Computed values

Calculations on Nb₂CrRh (space group P4/mmm, tetragonal) with PET-OMat-S (machine-learned potential) yield a modulus of rigidity (Hill average) of 51.62 GPa, a VRH Young's modulus of 142.9 GPa, an elastic constant C11 of 279.9 GPa, an elastic constant C12 of 163.3 GPa, an elastic constant C13 of 174.2 GPa and an elastic constant C33 of 271.1 GPa.
With DFT (r2SCAN), we obtain for Pb4Sn4SeTe7 (space group R3m) (at 6 GPa) a calculated band-gap energy of 0.2 eV.
With r2SCAN+rVV10, we obtain for MgSn2I6 (space group C2/m) (on the lattice of MgGe2I6) a nearest-neighbor distance averaged over all atoms of 2.999 angstrom and an average of the 6 shortest interatomic distances from the Sn site of 3.125 angstrom.
Calculations on a 2D slab of SnHgSe₂ with DFT (r2SCAN) yield a calculated direct gap Eg,dir of 0.541 eV.
Calculations on W₄Mo₃ (space group I4/mmm, tetragonal) with LDA (VWN) (remark: doubtful) yield a density of states within about 0.2 eV of the Fermi energy of 0.505 states/eV per atom.
Calculations on MgMnCu2N (space group P4/mmm) with LDA+SOC (remark: not the ground state) yield a density of states within about 0.2 eV of the Fermi energy of 0.470 states/eV per atom, a maximum site-projected spin moment of 2.302 Bohr magnetons and a max. abs. orbital moment on a single atom of 0.029 Bohr magnetons.
Calculations on Mg₃Y₃ZnSi₂ (space group P-62m, hexagonal) with PET-MAD-S 1.6 (machine-learned potential) (remark: without LO-TO splitting) yield a highest phonon wavenumber at q = 0 (without LO–TO splitting) of 298 cm-1.
With HISS, we obtain for Fe₅Ru₄Si₃ (space group Imm2, orthorhombic) a density of states within about 0.4 eV of the Fermi energy of 0.128 states/eV per atom, a spin polarization near EF of 42.97 % and a maximum site-projected spin moment of 3.437 Bohr magnetons.
With DFT (LDA), we obtain for SbN9 (space group R-3) an effective mass of electrons of 1.64 mₑ.
With DFT-PBEsol, we obtain for Ba2AlNbO6 (space group Fm-3m) (-1% biaxial strain in the (111) plane) an atomic volume of 12 Å³ per atom.
Calculations on Ag₃BiSe₄ (space group Pmn2₁, orthorhombic) with WC (remark: doubtful: it includes the strain energy of another functional's geometry) yield a relative energy vs. the Pc polymorph of 3.70 meV/atom.
With DFT-PBEsol, we obtain for B₄PAsSb₂ (space group Amm2, orthorhombic) a directionally averaged hole effective mass (harmonic mean) of 0.232 mₑ.